Calculated properties

orthorhombic Ga₂CaSr (space group Amm2, #38) | PBEsol | bulk elastic modulus: 34 GPa
La2FeGaC (space group P4/mmm) | PBEsol | bulk elastic modulus: 92 GPa
monoclinic Cu₂SrBa₃As₂O₂ (space group Pm, #6) | PBEsol | bulk elastic modulus: 55 GPa
monoclinic PtPd₃La₄Si₄ (space group C2, #5) | MACE-MPA-0 (machine-learned potential) | bulk elastic modulus: 78 GPa
black phosphorus (space group Cmce, #64) | rVV10 | bulk elastic modulus: 34 GPa [expt.: bulk modulus 30.4 GPa (black, 298 K, isothermal)]
tetragonal ZnSc₄ (space group I4/mmm, #139) | PET-OMat-S (machine-learned potential) | bulk elastic modulus: 56 GPa
Pt12Ni3Cu (space group P4/mmm) | EAM (force field) | bulk elastic modulus: 265 GPa
orthorhombic GaZnAu₂La (space group F222, #22) | PBEsol | bulk elastic modulus: 102 GPa
monoclinic TaHf₃S₂Te₃Se₃ (space group Pm, #6) | rVV10 | bulk elastic modulus: 33 GPa
monoclinic Sc₄YGd₃O₁₂ (space group Pm, #6) | SevenNet-l3i5+D3(BJ) (machine-learned potential) | bulk elastic modulus: 164 GPa
tetragonal PbAlZn₄Y₄ (space group P4/m, #83) | PET-OMat-S (machine-learned potential) | bulk elastic modulus: 62 GPa
V2FeNiSn2 (space group I-42d) | MACE-MPA-0 (machine-learned potential) | bulk elastic modulus: 125 GPa
tetragonal GaCd₂LiS₄ (space group I-42m, #121) | r2SCAN | bulk elastic modulus: 53 GPa
orthorhombic In₂Ga₂P₃As (space group Cmm2, #35) | PBEsol | bulk elastic modulus: 71 GPa
Rh2Ni (space group Pmmn) | MACE-MPA-0 (machine-learned potential) | bulk elastic modulus: 249 GPa
monoclinic BiTi₂Sb (space group P2₁, #4) | PET-MAD-S 1.6 (machine-learned potential) | bulk elastic modulus: 90 GPa